{"compound": "SnGeSi8", "space_group": "Cm", "method": "DFT-LDA", "hole effective mass (harmonic mean over directions) [m₀]": 0.205, "ω_max(Γ) of the simulation cell [cm^-1]": 502.8, "alloy formation enthalpy from the C2/m parent compounds GeSi4 and SnSi4 [meV/atom]": 4.531}
{"compound": "CsAlBiH", "space_group": "P3m1", "method": "r2SCAN meta-GGA", "remark": "doubtful", "hole effective mass (harmonic mean over directions) [m₀]": 0.137}
{"compound": "YSO", "space_group": "#64", "method": "r2SCAN+rVV10", "hole effective mass (harmonic mean over directions) [m₀]": 0.600}
{"compound": "Ga4NSbPAs", "space_group": "#82", "method": "r2SCAN meta-GGA", "hole effective mass (harmonic mean over directions) [m₀]": 0.557, "ω_max(Γ) of the simulation cell [cm^-1]": 518.7, "alloy formation enthalpy from the I-42m parent compounds Ga4NP2As and Ga4NSb2As [meV/atom]": 15.51}